When Rb2Ca2NpO6 (C2/m) is calculated with r²SCAN+U, the sizes of spin moments (with spin-orbit coupling, Np) is 0.98 μB and the net spin moment (with spin-orbit coupling) is 0.94 μB per formula unit.
We ran r2SCAN on Gd3Al4AmO12 (Pm, monoclinic) and found that its sizes of spin moments (with spin-orbit coupling, Gd) is 6.84 μB, its sizes of spin moments (with spin-orbit coupling, Am) is 5.26 μB and its net spin moment (with spin-orbit coupling) is 1.14 μB per formula unit.
We ran r²SCAN+U on MnPtIrO6 (P-31c, trigonal) and found that its sizes of spin moments (with spin-orbit coupling, Mn) is 3.94 μB, its sizes of spin moments (with spin-orbit coupling, Ir) is 0.77 μB, its sizes of spin moments (with spin-orbit coupling, O) is 0.16 μB and its net spin moment (with spin-orbit coupling) is 2.20 μB per formula unit.
When MnSbF2 (R-3m, rhombohedral) is calculated with r²SCAN+U+rVV10, the sizes of spin moments (with spin-orbit coupling, Mn) is 4.25 μB and the net spin moment (with spin-orbit coupling) is 4.98 μB per formula unit.
When MnPd8Bi2 (Immm) is calculated with r2SCAN, the sizes of spin moments (with spin-orbit coupling, Mn) is 4.25 μB.
When HfCr6Ga6 (Imm2, orthorhombic) is calculated with r2SCAN, the sizes of spin moments (with spin-orbit coupling, Cr) is 2.74 μB.
When WCo7 (P-6m2, hexagonal) is calculated with r2SCAN, the sizes of spin moments (with spin-orbit coupling, W) is 0.47 μB and the net spin moment (with spin-orbit coupling) is 8.98 μB per formula unit.
When CoAs2Te2O10 (P-1, triclinic) is calculated with r²SCAN+U, the sizes of spin moments (with spin-orbit coupling, Co) is 2.59 μB.
When Eu2YTaO7 (Cmcm, orthorhombic) is calculated with r2SCAN, the sizes of spin moments (with spin-orbit coupling, Eu) is 5.90 μB and the net spin moment (with spin-orbit coupling) is 11.95 μB per formula unit.
When NiPt8Cu2 (C2/m, monoclinic) is calculated with r2SCAN, the sizes of spin moments (with spin-orbit coupling, Ni) is 1.06 μB and the net spin moment (with spin-orbit coupling) is 1.62 μB per formula unit.
We ran r2SCAN on Ca2MnPd3Sb4 (P-4m2, tetragonal) and found that its sizes of spin moments (with spin-orbit coupling, Mn) is 4.05 μB and its net spin moment (with spin-orbit coupling) is 3.95 μB per formula unit.
We ran r2SCAN on ordered Cs1.5Rb0.5OsO4 (P-3m1, trigonal) and found that its sizes of spin moments (with spin-orbit coupling, Os) is 0.64 μB and its sizes of spin moments (with spin-orbit coupling, O) is 0.17 μB.
We ran r²SCAN+U+rVV10 on Na2CuHgBr6 (P1, triclinic) and found that its sizes of spin moments (with spin-orbit coupling, Cu) is 0.46 μB.
When MnNi2Pt (P4/mmm, tetragonal) is calculated with r2SCAN, the sizes of spin moments (with spin-orbit coupling, Mn) is 3.72 μB, the sizes of spin moments (with spin-orbit coupling, Ni) is 0.80 μB, the sizes of spin moments (with spin-orbit coupling, Pt) is 0.29 μB and the net spin moment (with spin-orbit coupling) is 5.44 μB per formula unit.
When HgRu(SO4)2 (P-1, triclinic) is calculated with r2SCAN, the sizes of spin moments (with spin-orbit coupling, Hg) is 0.32 μB and the sizes of spin moments (with spin-orbit coupling, Ru) is 0.68 μB.
When CoZnSn (P21/m) is calculated with r2SCAN, the sizes of spin moments (with spin-orbit coupling, Co) is 1.35 μB and the net spin moment (with spin-orbit coupling) is 1.26 μB per formula unit.